## (100) face of silicon in the 2×1 reconstruction, with each dimer passivated by one NH$_{2}$ and one H and NH$_{2}$ confined to one side of the row, etch step (*Si)2(*SiH)Si(NH2) + HF(g) → (*Si)(*SiH)SiF(NH2) + *SiH (HF breaking the Si-Si back bond), 1.18 nm² surface cell
rev-vdW-DF2//r²SCAN+rVV10 results
remark: not checked against measurements
binding energy of the reactant to the surface (negative if bound): -0.78 eV
product energy relative to the separated reactants: -0.64 eV
energy change on forming the product from the separated reactants at the most favourable site identified: -0.81 eV

## orthorhombic Pca2₁ ZrO$_{2}$, film constrained in plane to the (101) net of the polar phase, biaxially strained by +3%, in its own energetically favored orientation
r²SCAN+rVV10 results
remark: not checked against measurements
film energy relative to the polar orthorhombic phase (Pca2_1) film: 0.0 meV per formula unit

## uncovered (0001) face of ruthenium, surface Ru atom (bonded to 9 Ru, and to N, Co and C of the adsorbate; level with the adsorbate-free surface's top heavy atom) beside intact adsorbed Co(CO)3(NO), adsorbed at a surface density of 0.99 × 10¹⁴ per cm²
r²SCAN+rVV10 results
remark: partly dissociated, with a bond stretched by over 18%
shortest Ru–Ru bond: 2.58 angstrom
longest Ru-Ru bond distance: 2.77 angstrom
r(Ru_surf–N_ads): 2.03 angstrom
r(Ru_surf–Co_ads): 2.47 angstrom
r(Ru_surf–C_ads): 2.47 angstrom

## germanium [Fd$\bar{3}$m, cubic], Cu dopant at an Ge lattice site, 1/2⟨110⟩{001} Lomer edge dislocation,, Burgers vector 1/2⟨110⟩, line along ⟨110⟩, glide plane (001), core structure: 5/7 ring, one defect per 16.1 Å of line
r²SCAN results
remark: the crystal between the cell's cores is strongly sheared
d$_{NN}$(Cu) at the dislocation core, q = -1: 2.34 angstrom
Loewdin partial charge of the copper atom at the dislocation core, for overall defect charge -1: 0.77 e
core-centre distance of the minimum-energy site, charge -1: 8.9 angstrom
excess Voronoi volume of its most stable site in the clean dislocation core, for charge state -1: 2.0 %

## In-Zn-O in the amorphous phase (In:Zn at. ratio 1:1), O atom (bonded to 3 In and 1 Zn at 1.93 to 2.31 Å), no defects, quench #5
r²SCAN with semicore states results
remark: such values missed their lab check; a learned potential made the glass
oxygen-17 quadrupolar coupling C_Q: 2.18 MHz

## H-covered Si(110), reaction H* + H* → H2(g) (recombinative desorption) at two top atoms that face each other across a trough (Ge-H and Ge-H), 1.25 nm² cell
transition-state theory on rev-vdW-DF2//r²SCAN+rVV10 results
remark: r2SCAN+rVV10 missed its lab check on barriers
base-10 logarithm of the barrier-crossing rate constant in s⁻¹ at 400 °C: 2.0
base-10 logarithm of the barrier-crossing rate constant in s⁻¹ at 600 °C: 4.9
base-10 logarithm of the barrier-crossing rate constant in s⁻¹ at 800 °C: 6.8
base-10 logarithm of the barrier-crossing rate constant in s⁻¹ at 1000 °C: 8.0

## GaAs(110) (clean surface), intact adsorbed MgCp2, adsorbed at a surface density of 0.74 × 10¹⁴ per cm²
r²SCAN on r²SCAN+rVV10 geometries results
remark: partly dissociated, with a bond stretched by over 18%
adsorbate-induced vacuum level shift relative to the adsorbate-free surface: -0.35 eV

## rhodium monosilicide [Pnma, orthorhombic], Sn$_{\mathrm{Si}}$
r²SCAN results
remark: not checked against measurements
Sn impurity formation energy, referenced to bulk Sn and bulk Si: 1.38 eV

## a Si vacancy near the interface of SiO2 on Si0.75Ge0.25(110) strained to Si, 8.7 Å into the Si0.75Ge0.25 from interface 1, at a site bonded to 4 Si, Fermi level at the VBM of Si0.75Ge0.25, against Si
HISS results
remark: one site in one model; a nearby site is lower; a lower state of another sort isn't counted; not checked against measurements
formation energy (q = +2): 4.75 eV
formation energy (q = 0): 4.55 eV
formation energy (q = -1): 5.26 eV
formation energy (q = -2): 6.17 eV

## hexagonal lanthanum sesquioxide [P$\bar{3}$m1, trigonal], C$_{\mathrm{O}}$, spin state with total moment 0 μB for defect charge +4 and 1 μB for defect charge +3, metastable form of the defect at charge +3
DD-r²SCAN results
remark: it has rearranged away from the named sites; one charge is never the lowest (negative U); such values missed their lab check
E$_{em}$ for electron capture at q = +4 (vertical, if radiative): 1.05 eV
E$_{abs}$ for electron photoemission to the conduction band from q = +3 (vertical): 3.93 eV

## a-Al$_{2}$O$_{3}$/a-SiO$_{2}$ stack, Si atom (bonded to 3 O at 1.64 Å and 1 Si at 2.50 Å; 1.3 Å from the defect's centre; 1.9 Å into the amorphous SiO2 from the interface) at an O vacancy (charge 0; 2.9 Å into the amorphous SiO2 from the interface) in a stack
r²SCAN ΔSCF on HSE06 geometries results
remark: atoms' shifts narrowly missed their lab check; one small model of the interface; the frozen core made Si's shifts 12% too large in test molecules
Si 2p core-level shift with respect to the mean binding energy in the interior of a-SiO$_{2}$ without the defect: -1.10 eV

## a-InGaZnO (In:Ga:Zn = 2:1:2), Zn atom (bonded to 4 O at 1.93 to 2.00 Å), no defects, quench #6
r²SCAN with semicore states results
remark: such values missed their lab check; a learned potential made the glass
C_Q(⁶⁷Zn): 10.9 MHz

## gaseous Si(allyl)F3, name: (allyl)trifluorosilane
G0W0@ωB97X-D3(BJ)//ωB97X-D3(BJ) results
vertical ionization energy from occupied level 1 (counted from the HOMO, degenerate levels as one): 10.2 eV
vertical ionization energy from occupied level 2 (counted from the HOMO, degenerate levels as one): 13.1 eV
vertical ionization energy from occupied level 3 (counted from the HOMO, degenerate levels as one): 13.6 eV
vertical ionization energy from occupied level 4 (counted from the HOMO, degenerate levels as one): 14.5 eV
vertical ionization energy from occupied level 5 (counted from the HOMO, degenerate levels as one): 15.5 eV
vertical ionization energy from occupied level 6 (counted from the HOMO, degenerate levels as one): 15.5 eV

## clean (10$\bar{1}$0)-oriented slab of wurtzite ZnO, ligand transfer O* + TaF5 → O-TaF4* + F*, which hands F to a top Zn atom (originally bonded to 3 O), 1.34 nm² surface cell
RPBE//r²SCAN+rVV10 results
remark: not checked against measurements
initial-state adsorption energy E$_{ads}$ (negative values indicate binding): -1.20 eV
reaction energy relative to the separated reactants: -0.53 eV
minimum ΔE$_{rxn}$ over the sites sampled (separated reactants → product): -0.96 eV

## reactant complex of the gas-phase ligand exchange Ni(tmeda)Cl2 + Al(C2H5)3 → Ni(tmeda)(C2H5)Cl + Al(C2H5)2Cl, triplet; tmeda: tetramethylethylenediamine
PBE0-D3(BJ)//ωB97X-D3(BJ) results
remark: not checked against measurements
H(298 K) − ΣH(free reactants, 298 K): -86.4 kJ mol⁻¹

## bixbyite In2O3 [Ia-3], Mg on In's site next to N on O's site, charge +1, spin 1/2, on the In site with 6 O at a mean 2.19 Å, about C1 symmetry, nucleus: In with 5 O at 2.12 to 2.24 Å and 1 N at 2.29 Å, 2.29 Å from the atom with the most spin
HSE06 results
remark: the isotropic part lacks core polarization
isotropic hyperfine coupling constant a$_{iso}$ for ¹¹⁵In: -111 MHz
anisotropic ¹¹⁵In hyperfine interaction constant b (A∥ = a + 2b): 2.71 MHz

## hexagonal wurtzite Al$_{0.67}$Sc$_{0.33}$N(0001) slab between the Ti-terminated (111) surfaces of two TiN electrodes shorted together, 8 cation planes thick, ordered alloy with zigzag chains of the rarer cation, rock-salt TiN strained to fit the film, abrupt single-domain model, with Al in place of all the outermost cations at its top interface, polarized toward the top interface, at the interface that the polarization points away from
r²SCAN+rVV10 results
remark: not checked against measurements; the electrode is strained by up to 5.6%
film–electrode spacing, measured from the outermost cations to the first electrode plane: 2.46 angstrom
buckling of the interfacial electrode plane: 0.08 angstrom
QTAIM charge per unit area on the closer half of the electrode: 5.94 e/nm²
mean QTAIM charge of the outermost N atoms in the film: -2.18 e
maximum height of the film's N atoms above its outermost cation plane: 0.85 angstrom

## amorphous InGaZnO4 (cooled at 3 K/ps), O atom (neighbours Ga at 1.87 Å (which has 4 O), Ga at 1.95 Å (6 O), In at 2.07 Å (5 O)), defect-free, quenched sample 5, 1 eV broadening, energy scale calibrated to ZnO's measured peak
r²SCAN with a full core hole results
remark: not checked against measurements; a learned potential made the glass
O K-edge σ$_{abs}$ at peak 1 of 4: 1.03 Mb
σ$_{peak}$ (O K-edge, 2nd of 4 peaks): 0.91 Mb
O K-edge XANES intensity at the top of peak 3 of 4 (as a cross section): 0.70 Mb
O K-edge absorption cross section at the 4th of 4 peaks: 0.35 Mb

## elemental phosphorus [Cmce, orthorhombic], A17 structure with a shortest and b longest, pulled along [001], remaining stresses zero
optB88-vdW results
remark: not checked against measurements
engineering tensile strain at peak stress: 30 %

## W(C$_{2}$H$_{4}$)Br* → WBr* + C$_{2}$H$_{4}$* on W(110)
RPBE//rev-vdW-DF2 results
activation energy from the adsorbed reactant: 1.37 eV

## amorphous ZrF4, reaction Zr* + 4 F* + 2 C2H6(g) → Zr vacancy + ZrF2(C2H5)2(g) + 2 HF(g) at a top Zr atom (originally bonded to 6 F), 1.39 nm² cell
RPBE//r²SCAN+rVV10 results
remark: r2SCAN+rVV10 missed its lab check on which materials etch; one site of one small amorphous model
overall reaction energy, normalised to the number of atoms removed: 6.43 eV

## equilibrium in water between reactants [Ge(OH)$_{5}$]⁻ + C$_{6}$H$_{6}$O$_{3}$ and products [Ge(C$_{6}$H$_{5}$O$_{3}$)(OH)$_{4}$]⁻ + H$_{2}$O, ligand, in any protonation state: maltolate
r²SCAN-D4/SMD//B3LYP-D4 with no outer waters results
remark: not checked against measurements, and ωB97M-V/SMD's mean absolute error on binding constants is 9.3 log units
log K at 25 °C: 3.6

## 4H-carborundum, vanadium at the Si position adjacent to the C vacancy, 4H polytype, charge +2, spin 1/2, on the hexagonal site of C and the quasi-cubic site of Si, about Cs symmetry, nucleus: Si with 4 C at 1.88 to 1.91 Å, 3.31 Å from the atom with the most spin
PBEsol on HSE06 geometries results
Voronoi spin population of the atom: 0.010 electrons

## a Ge vacancy with added 2 H near the interface of pseudomorphic Si0.5Ge0.5 on Si(001), 3.5 Å into the Si0.5Ge0.5 from interface 1
HISS results
remark: one site in one model; a nearby site is lower; a lower state of another sort isn't counted; not checked against measurements
−ΔE for the capture of 2 free H atoms, with q = 0 before and after capture: 6.29 eV
binding energy of 2 H atoms with respect to free atoms, positive for bound, Fermi level at the Si$_{0.5}$Ge$_{0.5}$ valence-band edge: 6.29 eV

## aluminium arsenide [F$\bar{4}$3m, cubic], As-site C at the 90° Al-core Shockley partial, Burgers vector 1/6⟨112⟩, line along ⟨110⟩, glide plane (111), core structure: glide set, with the double-period reconstruction, one defect per 16.1 Å of line
dielectric-dependent r²SCAN hybrid on r²SCAN geometries results
remark: the same calculation in r2SCAN missed its lab check in Si; includes the potential of a charged line, which depends on the cell
defect–dislocation interaction energy at E$_{F}$ = E$_{g}$/2 above the VBM, attraction counted as positive, charge +1 at the core and -1 in bulk: 0.73 eV

## I-doped ZnSe (F-43m, 3.4×10²⁰ cm⁻³, 1.56% of Se sites substituted), periodic neutral impurities, r2SCAN lattice of the undoped host, spin-orbit coupling neglected
LAK on r²SCAN geometries results
remark: not checked against measurements
Fermi energy measured from the bottom of the conduction band for rigid filling of the undoped host bands with as many electrons: 0.802 eV
DOS at the Fermi level in the rigid-band approximation (undoped host, same electron density): 9.2e+20 per eV per cm³

## elemental iron [Im$\bar{3}$m, cubic], (100) cleavage through a layer of substitutional As on Fe sites, Γ_As = 3.22 nm⁻² (1 per 4 primitive 2D cells), cell charge q = 0, cleaved between atomic planes spaced by 1.39 Å
RPBE on rescaled PBEsol geometries results
remark: not checked against measurements
Griffith work of fracture after relaxation (both fracture surfaces together): 3.62 J m-2

## In-Ga-O in the amorphous phase (In:Ga at. ratio 3:1), O atom (bonded to 3 In and 1 Ga; 3.43 Å from the defect) at interstitial H (charge -1; as a hydroxyl; nearest metals In at 2.5 Å, In at 2.5 Å, In at 2.8 Å, In at 3.0 Å and In at 3.3 Å)
r²SCAN results
remark: such values missed their lab check; a learned potential made the glass; it may ionize in a larger cell; metals trap two of the electrons, and in HSE06 such forms are almost never as stable as charge +1; includes a lasting rearrangement of the glass
oxygen-17 quadrupolar coupling C_Q: -3.09 MHz
electric field gradient asymmetry parameter: 0.69

## SnS-type PbSnSeTe monolayer in which Sn and Se sit on the upper side and Pb and Te on the lower side, single-domain polarization reversal in a frozen cell, reaction coordinate s = path length in all-atom coordinates
r²SCAN+rVV10 results
remark: not checked against measurements
energy at s = 0.9 Å relative to the initial state: 33.5 meV per 4-atom cell
energy at s = 1.01 Å relative to the initial state: 10.9 meV per 4-atom cell
energy at s = 1.13 Å relative to the initial state: 0.0 meV per 4-atom cell

## RuO$_{4}$* → RuO$_{3}$* + O* on a RuSi(110) slab (CsCl type, Ru/Si-terminated) with a preadsorbed O coverage of 12.3 nm⁻², surface cell area 0.97 nm²
r²SCAN+rVV10//rev-vdW-DF2 results
remark: the same calculation in rev-vdW-DF2 missed its lab check on clean surfaces' barriers; the layer has a lower arrangement that the search missed; the barrier may be too high, as the path starts above the reactants' lowest state; the surface itself rearranges; the layer rearranges into a higher form than its reference, and a lower one may exist; the search may have missed a lower arrangement of the layer; may include a further rebuilding of the surface; an earlier saddle may be higher
TS energy shift, covered minus clean surface, gas-referenced: -0.40 eV

## 2H-MoS2 (P63/mmc) with O on 6.25% of the S sites (2.3×10²¹ cm⁻³), bulk layered crystal, periodic array of neutral dopants, at the undoped r2SCAN+rVV10 lattice, no spin-orbit coupling
LAK on r²SCAN+rVV10 geometries results
remark: not checked against measurements
VBM shift upon doping, with host-core alignment: 0.076 eV
band-unfolding weight of the VBM state: 92 %
O character of the VBM: 5.3 %
E$_{C}$(doped) − E$_{C}$(undoped) with the host cores aligned: 0.076 eV
spectral weight retained by the conduction band edge: 95 %
CBM weight on O: 1.4 %

## reaction Ru(CH3C(O)CC(CH3)O)(acac)* → Ru(acac)* + CH3C(O)CC(CH3)O* on Al-terminated RuAl(100), acac: acetylacetonate
rev-vdW-DF2 results
breaking Ru-O bond distance at the TS: 3.77 angstrom
transition-state imaginary-mode wavenumber with immobile slab atoms, sign dropped: 110 cm^-1
net atomic Bader charges summed over the adsorbate in the transition state: -4.33 e